Within rev-vdW-DF2, α-BeCl2 (Ibam) is found to have a formation energy per atom of -1.58 eV/atom. In experiments on it, the formation enthalpy is -117.1 kcal/mol, or -1.693 eV/atom (α', direct combustion of elements).

rocksalt LiCl was studied in rVV10, where its formation energy per atom equals -2.04 eV/atom. In experiments on it, the formation enthalpy is -406.78 kJ/mol, or -2.108 eV/atom.

InBr3 (C2/m) was studied in vdW-DF-cx, where its formation energy per atom equals -0.82 eV/atom. Experimentally, it has a formation enthalpy of -98.2 kcal/mol (298 K).

Ag2NbS8P2 (Pnma) was studied in PBE, where its formation energy per atom equals -0.39 eV/atom.

Within B3LYP, orthorhombic EuF3 is found to have a formation energy per atom of -4.00 eV/atom. Measurements on EuF3 (Pnma) find a formation enthalpy of -1571 kJ/mol (298 K).

Within vdW-DF-cx, ZnCu2GeSe4 (I-4) is found to have a formation energy per atom of -0.32 eV/atom.

Within optB86b-vdW, SrO2H2 (Pnma) is found to have a formation energy per atom of -1.94 eV/atom. Measurements on it find a formation enthalpy of -959 kJ/mol (298 K).

TaCaO2N (Pmc21) was studied in r²SCAN+rVV10, where its formation energy per atom equals -2.73 eV/atom.

Within revPBE+D3, half-Heusler CoZrSb is found to have a formation energy per atom of -0.83 eV/atom.

TiOBr (Pmmn) was studied in rev-vdW-DF2, where its formation energy per atom equals -2.25 eV/atom.

Within OFR2, chalcopyrite CuGaSe2 (I-42d) is found to have a formation energy per atom of -0.51 eV/atom. Experimentally, it has a formation enthalpy of -316.6 kJ/mol.

Within r²SCAN+D3, half-Heusler SnPtTi is found to have a formation energy per atom of -0.93 eV/atom.